compound & space group & system & functional & remark & isotropic ²⁹Si hyperfine coupling a [MHz] & axial ²⁹Si hyperfine coupling b (A∥ = a + 2b) [MHz] \\
\hline
diamond cubic Si & - & complex formed by interstitial sodium and a substitutional platinum dopant, charge 0, spin 1/2, about C1 symmetry, nucleus: Si with 1 Pt at 2.33 Å and 3 Si at 2.33 to 2.38 Å, 2.33 Å from the atom with the most spin & r2SCAN on HSE06 geometries & the ground state is unsure; the isotropic part lacks core polarization & -58.9 & -16.0 \\
4H-SiC & P6_3mc & complex formed by a vanadium-for-silicon substitution and a carbon-on-silicon antisite, 4H polytype, charge -1, spin 1, on the quasi-cubic site of Si and the quasi-cubic site of Si, about C1 symmetry, nucleus: Si with 4 C at 1.88 to 1.92 Å, 3.03 Å from the atom with the most spin & DD-PBE0 on HSE06 geometries & the isotropic part lacks core polarization & -16.4 & -0.76 \\